First-principles data

Calculations on O (oxygen) (space group P3221, No. 154) with r²SCAN yield a computed bandgap of 4.7 eV.
Calculations on FrBe2BO3F2 (space group R32, No. 155) (biaxial ε∥ = -1%, (0001) plane) with DD-r2SCANH yield a computed bandgap of 9.9 eV.
Calculations on BiRhI6 (space group C2, No. 5) with RS-DDH+SOC yield a computed bandgap of 1.9 eV.
With GAM, we obtain for PbGeSe2 (space group P4/nmm, No. 129) a computed bandgap of 0.5 eV.
Calculations on Mo3CuAl2 (space group Pm, No. 6) (keeping the Ti3CuAl2 lattice) with HSE06 yield a computed bandgap of 0.0 eV.
Calculations on Y2TiNbGe2 (space group P-4m2, No. 115) with HSE06 yield a computed bandgap of 0.0 eV.
Calculations on Rb4PdPtH4 (space group Cmmm, No. 65) with SCAN0 yield a computed bandgap of 2.6 eV.
With HSE06, we obtain for Ni2B (dinickel boride) (space group I4/mcm, No. 140) (at p = 1.5 GPa) a computed bandgap of 0.0 eV. When Ni2B (I4/mcm) at ambient pressure is measured, the band gap is 0 eV (metallic, no gap).
Calculations on WReS3Te (space group P3m1) with rMS-RPBEl yield a computed bandgap of 0.0 eV.
With GGA-PBEsol, we obtain for InS (indium monosulfide) (space group Pnnm, No. 58) a computed bandgap of 0.8 eV. In the lab, it shows a band gap of 1.9 eV (orthorhombic).
Calculations on 3R-tungsten disulfide (biaxial ε∥ = +1.2%, (0001) plane) with HSE06+D3(BJ) yield a computed bandgap of 1.4 eV. In the lab, unstrained WS2 (3R, R3m) shows an optical gap of 2.07 eV.
Calculations on rutile ruthenium dioxide with GGA-PBEsol yield a computed bandgap of 0.0 eV. Experimentally, it has a band gap of 0 eV (rutile, metallic, no gap).